We ran DFT (r2SCAN) on Ga3LaZn3 in P21/m, no. 11 and found that its ε_2^inter(0.5 eV) is 69, its ε_2^inter(0.75 eV) is 54, its ε_2^inter(1 eV) is 45, its ε_2^inter(1.25 eV) is 41, its ε_2^inter(1.5 eV) is 38 and its ε_2^inter(2 eV) is 32.
When AsGeRh2 in Pmc21, no. 26 is calculated with DFT (r2SCAN), the ε_2^inter(0.5 eV) is 3.6, the ε_2^inter(0.75 eV) is 7.9, the ε_2^inter(1 eV) is 13, the ε_2^inter(1.25 eV) is 20, the ε_2^inter(1.5 eV) is 22 and the ε_2^inter(2 eV) is 22.
We ran DFT (r2SCAN) on Ga2ScZn in Cmcm, no. 63 and found that its ε_2^inter(0.5 eV) is 37, its ε_2^inter(0.75 eV) is 38, its ε_2^inter(1 eV) is 39, its ε_2^inter(1.25 eV) is 27, its ε_2^inter(1.5 eV) is 26 and its ε_2^inter(2 eV) is 24.
We ran DFT (r2SCAN) on SrNiIr2Ga4 in R-3m and found that its ε_2^inter(0.5 eV) is 52, its ε_2^inter(0.75 eV) is 27, its ε_2^inter(1 eV) is 23, its ε_2^inter(1.25 eV) is 24, its ε_2^inter(1.5 eV) is 22 and its ε_2^inter(2 eV) is 17.
When Nb6Rh2Ti in C2/m, no. 12 is calculated with DFT (r2SCAN), the ε_2^inter(0.5 eV) is 140, the ε_2^inter(0.75 eV) is 100, the ε_2^inter(1 eV) is 68, the ε_2^inter(1.25 eV) is 56, the ε_2^inter(1.5 eV) is 47 and the ε_2^inter(2 eV) is 31.
We ran DFT (r2SCAN) on Pr3Pt4 in R-3, no. 148 and found that its ε_2^inter(3 eV) is 16 and its ε_2^inter(5 eV) is 8.1.
We ran DFT (r2SCAN) on NiPtScZr in F-43m, no. 216 and found that its ε_2^inter(0.5 eV) is 95, its ε_2^inter(0.75 eV) is 26, its ε_2^inter(1 eV) is 18, its ε_2^inter(1.25 eV) is 14, its ε_2^inter(1.5 eV) is 12 and its ε_2^inter(2 eV) is 9.7.
We ran DFT (r2SCAN) on Au4Sr3Zn2 in C2/m, no. 12 and found that its ε_2^inter(0.5 eV) is 68, its ε_2^inter(0.75 eV) is 38, its ε_2^inter(1 eV) is 23, its ε_2^inter(1.25 eV) is 16, its ε_2^inter(1.5 eV) is 14 and its ε_2^inter(2 eV) is 12.
We ran DFT (r2SCAN) on YGe in I41/amd and found that its ε_2^inter(3 eV) is 15 and its ε_2^inter(5 eV) is 9.3.
We ran DFT (r2SCAN) on B4Mo3Sc in Amm2, no. 38 and found that its ε_2^inter(3 eV) is 16 and its ε_2^inter(5 eV) is 13.
When CaSi6Sr2 in P6/mmm, no. 191 is calculated with DFT (r2SCAN), the ε_2^inter(0.5 eV) is 38, the ε_2^inter(0.75 eV) is 48, the ε_2^inter(1 eV) is 41, the ε_2^inter(1.25 eV) is 15, the ε_2^inter(1.5 eV) is 9.1 and the ε_2^inter(2 eV) is 3.5.
When AlGaRh in I4mm, no. 107 is calculated with DFT (r2SCAN), the ε_2^inter(3 eV) is 17 and the ε_2^inter(5 eV) is 13.
When HfCuSiAs in P4/nmm is calculated with DFT (r2SCAN), the ε_2^inter(0.5 eV) is 29, the ε_2^inter(0.75 eV) is 28, the ε_2^inter(1 eV) is 23, the ε_2^inter(1.25 eV) is 21, the ε_2^inter(1.5 eV) is 19 and the ε_2^inter(2 eV) is 16.
We ran r2SCAN+U on CaMn4O8 in R-3m, no. 166 and found that its ε_2^inter(0.5 eV) is 0.12, its ε_2^inter(0.75 eV) is 0.04, its ε_2^inter(1 eV) is 1.1, its ε_2^inter(1.25 eV) is 2.3, its ε_2^inter(1.5 eV) is 1.6 and its ε_2^inter(2 eV) is 0.94.
We ran DFT (r2SCAN) on L12 Co3V and found that its ε_2^inter(3 eV) is 33 and its ε_2^inter(5 eV) is 5.9.
When Ir4Sc5Zn in P4/mmm, no. 123 is calculated with DFT (r2SCAN), the ε_2^inter(3 eV) is 7.6 and the ε_2^inter(5 eV) is 18.
We ran DFT (r2SCAN) on Al5CoRh4 in P4/mmm, no. 123 and found that its ε_2^inter(0.5 eV) is 30, its ε_2^inter(0.75 eV) is 27, its ε_2^inter(1 eV) is 25, its ε_2^inter(1.25 eV) is 23, its ε_2^inter(1.5 eV) is 19 and its ε_2^inter(2 eV) is 15.
When GaSi2Y2 in Immm, no. 71 is calculated with DFT (r2SCAN), the ε_2^inter(0.5 eV) is 32, the ε_2^inter(0.75 eV) is 28, the ε_2^inter(1 eV) is 22, the ε_2^inter(1.25 eV) is 19, the ε_2^inter(1.5 eV) is 22 and the ε_2^inter(2 eV) is 21.
When MnRh4Zn3 in Pmmm, no. 47 is calculated with DFT (r2SCAN), the ε_2^inter(0.5 eV) is 122, the ε_2^inter(0.75 eV) is 53, the ε_2^inter(1 eV) is 29, the ε_2^inter(1.25 eV) is 18, the ε_2^inter(1.5 eV) is 15 and the ε_2^inter(2 eV) is 17.
We ran DFT (r2SCAN) on Sm3Tl5 in Cmcm and found that its ε_2^inter(3 eV) is 15 and its ε_2^inter(5 eV) is 7.2.
When Pt2ScSi in Cmcm, no. 63 is calculated with DFT (r2SCAN), the ε_2^inter(0.5 eV) is 14, the ε_2^inter(0.75 eV) is 12, the ε_2^inter(1 eV) is 10, the ε_2^inter(1.25 eV) is 13, the ε_2^inter(1.5 eV) is 15 and the ε_2^inter(2 eV) is 20.
We ran DFT (r2SCAN) on La4Ni2InGe4 in C2/m and found that its ε_2^inter(0.5 eV) is 31, its ε_2^inter(0.75 eV) is 34, its ε_2^inter(1 eV) is 30, its ε_2^inter(1.25 eV) is 28, its ε_2^inter(1.5 eV) is 26 and its ε_2^inter(2 eV) is 20.
When Sr4Pd3Zn in Pmm2 is calculated with DFT (r2SCAN), the ε_2^inter(3 eV) is 7.0 and the ε_2^inter(5 eV) is 2.9.
We ran DFT (r2SCAN) on La6CoSn2 in Fm-3m and found that its ε_2^inter(3 eV) is 17 and its ε_2^inter(5 eV) is 7.5.